formula  symmetry  theory  lowest zone-centre optic mode frequency (negative when imaginary) [cm-1]
Ag4HF3  Pm-3m  PET-MAD-S 1.6 (machine-learned potential)  -264.5